DFT results

We ran DFT (PBEsol) on calcite-type AlBO₃ (R3̄c) (remark: without LO-TO splitting) and found that its highest zone-center phonon is 1246 cm-1.
When antifluorite Be₂C (at 20 gigapascals) is calculated with DFT (PBEsol) (remark: without LO-TO splitting), the highest zone-center phonon is 784 cm-1.
We ran DFT (PBE) on ScAlN2 (P-4m2) (-1.6% biaxial strain in the (001) plane) (remark: without LO-TO splitting) and found that its highest zone-center phonon is 663 cm-1.
When TaSiC2 (P3m1) is calculated with DFT-LDA (remark: without LO-TO splitting), the highest zone-center phonon is 739 cm-1.